When a neutral Al vacancy in AlBN2 in P3m1 (under -1% of biaxial strain in the (0001) plane, 36-atom cell) is calculated with DFT-PBEsol, the total spin magnetic moment of the cell is 2.96 μB.